Calculated properties

Na3La3S3Te2Se (Cm) by DFT (PBEsol) (remark: doubtful) => average electron effective mass 0.62 m₀